Al5Ni4Ru (space group P4/m) | DFT (r2SCAN) | electronic DOS in a window of about ±0.2 eV centered on the Fermi energy 0.442 states/eV per atom
Pd4Au3Sn2 (space group C2/m), (010) surface, 8.3 Å film | HISS (remark: doubtful) | electronic DOS in a window of about ±0.2 eV centered on the Fermi energy 0.265 states/eV per atom
Y4ScAg5 (space group P4/mmm), (101) surface, 10.3 Å film | r2SCAN+rVV10 | electronic DOS in a window of about ±0.2 eV centered on the Fermi energy 0.723 states/eV per atom
InGaAsSb (space group P4mm), (110) surface, 8.1 Å film | TM | electronic DOS in a window of about ±0.2 eV centered on the Fermi energy 0.185 states/eV per atom
Mg5Zn4 (space group I4/mmm), (100) surface, 8.7 Å film | hybrid DFT (HSE06) (remark: doubtful) | electronic DOS in a window of about ±0.2 eV centered on the Fermi energy 0.406 states/eV per atom
NbPd2Zr3, thin film exposing the (110) face, slab thickness ca. 10 Å, Miller indices {110} in the underlying cubic lattice, Pt substitution at the outermost Pd positions | DFT (r2SCAN) | electronic DOS in a window of about ±0.2 eV centered on the Fermi energy 1.050 states/eV per atom
(110)-oriented Al5Co3Ru2 surface (space group P4/mmm), 8.2 Å thin film | HSEsol | electronic DOS in a window of about ±0.2 eV centered on the Fermi energy 0.353 states/eV per atom
Al4CoIr5, thin film exposing the (110) face, around 8 angstroms thick, outermost cobalt swapped out for rhodium | hybrid DFT (HSE06) | electronic DOS in a window of about ±0.2 eV centered on the Fermi energy 0.328 states/eV per atom | largest local magnetic moment (spin contribution) 2.541 Bohr magnetons